First-principles data

formula & symmetry & theory & remark & result \\
\hline
ZrNb$_2$C$_3$(10$\bar{1}$1) surface & P6$_3$/mmc, #194 & r2SCAN meta-GGA & - & surface energy 2.42 J/m2 \\
K$_2$Mn$_4$FeAlO$_{12}$ & C2/m, #12 & r2SCAN+U & the magnetic order is undecided & largest atomic moment 3.95 μB; magnetisation 0.30 T; lead of parallel spins over the best other order -25 meV per magnetic atom \\